Computed values

| crystal | space group | system | functional | result |
|---|---|---|---|---|
| Na2SnH6 | Fm-3m | - | PET-OMat-S (machine-learned potential) | lowest ω$_{opt}$(Γ) (< 0 if imaginary) -385.4 1/cm |
| monoclinic Pd$_{6}$AgAu$_{3}$Sb$_{2}$ | Cm | - | GGA-PBEsol | lowest ω$_{opt}$(Γ) (< 0 if imaginary) 34.70 1/cm |
| TaGe2 | Fddd | - | HSE | lowest ω$_{opt}$(Γ) (< 0 if imaginary) 105.7 1/cm |
| In5P2Sb3 | I-4m2 | - | PET-MAD-S 1.6 (machine-learned potential) | lowest ω$_{opt}$(Γ) (< 0 if imaginary) 36.96 1/cm; κ$_{l}$,avg (300 K) 10.69 W/(m K); 300 K lattice thermal conductivity (LTC) transverse to the c axis 12.23 W/(m K); lattice thermal conductivity (κ$_{xx}$ + κ$_{yy}$ + κ$_{zz}$)/3 at 300 K with one isotope per element 10.73 W/(m K) |
| hexagonal ZrNiAs | P6$_{3}$/mmc | - | r²SCAN | lowest ω$_{opt}$(Γ) (< 0 if imaginary) 69.24 1/cm |
| orthorhombic CaSn$_{2}$ | Cmcm | - | MACE-MPA-0 (machine-learned potential) | lowest ω$_{opt}$(Γ) (< 0 if imaginary) 26.24 1/cm |
| rhombohedral PtNi$_{3}$O$_{6}$ | R3 | under biaxial strain of +3% in the (0001) plane | GGA-PBEsol | lowest ω$_{opt}$(Γ) (< 0 if imaginary) 169.1 1/cm |
| SnSiO4 | Pmmm | - | MACE-MPA-0+D3(BJ) (machine-learned potential) | lowest ω$_{opt}$(Γ) (< 0 if imaginary) -201.7 1/cm |